DFT results

PtRh2Y (No. 166)
functional: r²SCAN
shear modulus: 74.1 GPa
Young's modulus: 196 GPa
Poisson ratio: 0.32
density: 11.7 g/cm³
hydrostatic bulk modulus: 186 GPa
universal anisotropy index: 0.51

Al3Ga2Ba4 (No. 12)
functional: r²SCAN
shear modulus: 16.6 GPa
Young's modulus: 40.2 GPa
Poisson ratio: 0.21
density: 4.36 g/cm³
hydrostatic bulk modulus: 22.6 GPa
universal anisotropy index: 0.49

CaFeO5As (No. 19)
functional: r2SCAN+U
shear modulus: 47.4 GPa
Young's modulus: 119 GPa
Poisson ratio: 0.25
density: 4.15 g/cm³
hydrostatic bulk modulus: 73.2 GPa
universal anisotropy index: 0.45

BiAl2La5 (No. 140)
functional: r²SCAN
shear modulus: 18.6 GPa
Young's modulus: 48.7 GPa
Poisson ratio: 0.31
density: 6.15 g/cm³
hydrostatic bulk modulus: 42.4 GPa
universal anisotropy index: 1.3

Al10Fe2Y (No. 63)
functional: r²SCAN
shear modulus: 75.6 GPa
Young's modulus: 182 GPa
Poisson ratio: 0.20
density: 3.91 g/cm³
hydrostatic bulk modulus: 102 GPa
universal anisotropy index: 0.10

Ir4Sr2GeAs3 (No. 115)
functional: r²SCAN
shear modulus: 59.1 GPa
Young's modulus: 156 GPa
Poisson ratio: 0.32
density: 11.1 g/cm³
hydrostatic bulk modulus: 141 GPa
universal anisotropy index: 0.07

Sn2NiSrGe (No. 107)
functional: r²SCAN
shear modulus: 36.9 GPa
Young's modulus: 94.3 GPa
Poisson ratio: 0.28
density: 6.71 g/cm³
hydrostatic bulk modulus: 70.2 GPa
universal anisotropy index: 0.01

In3AsSe2S (No. 31)
functional: r2SCAN+rVV10
shear modulus: 14.7 GPa
Young's modulus: 38.1 GPa
Poisson ratio: 0.29
density: 5.09 g/cm³
hydrostatic bulk modulus: 30.4 GPa
universal anisotropy index: 2.4

ScHf2Al9 (P4/mmm)
functional: r²SCAN
shear modulus: 75.6 GPa
Young's modulus: 184 GPa
Poisson ratio: 0.21
density: 5.30 g/cm³
hydrostatic bulk modulus: 107 GPa
universal anisotropy index: 0.03

TaTl3SeS3 (No. 160)
functional: r2SCAN+rVV10
shear modulus: 8.8 GPa
Young's modulus: 23.8 GPa
Poisson ratio: 0.35
density: 7.02 g/cm³
hydrostatic bulk modulus: 27.0 GPa
universal anisotropy index: 2.9

Zn2Ni9Hf (No. 123)
functional: r²SCAN
shear modulus: 84.2 GPa
Young's modulus: 221 GPa
Poisson ratio: 0.31
density: 10 g/cm³
hydrostatic bulk modulus: 194 GPa
universal anisotropy index: 1.3

Ni2Sr3O6 (No. 167)
functional: r2SCAN+U
shear modulus: 72.4 GPa
Young's modulus: 183 GPa
Poisson ratio: 0.26
density: 5.65 g/cm³
hydrostatic bulk modulus: 128 GPa
universal anisotropy index: 0.19

CaRhAs (P-62m)
functional: r²SCAN
shear modulus: 62.7 GPa
Young's modulus: 157 GPa
Poisson ratio: 0.25
density: 6.54 g/cm³
hydrostatic bulk modulus: 103 GPa
universal anisotropy index: 0.02

TmCoC (P42/mmc)
functional: r²SCAN
shear modulus: 70.9 GPa
Young's modulus: 183 GPa
Poisson ratio: 0.29
density: 9.13 g/cm³
hydrostatic bulk modulus: 142 GPa
universal anisotropy index: 1.4

Sn4CoFe (No. 97)
functional: r²SCAN
shear modulus: 52.2 GPa
Young's modulus: 129 GPa
Poisson ratio: 0.24
density: 8.58 g/cm³
hydrostatic bulk modulus: 81.7 GPa
universal anisotropy index: 0.34

Pd2Pt2SeS3 (P-4m2)
functional: r²SCAN
shear modulus: 24.7 GPa
Young's modulus: 69.3 GPa
Poisson ratio: 0.40
density: 8.31 g/cm³
hydrostatic bulk modulus: 112 GPa
universal anisotropy index: 3.8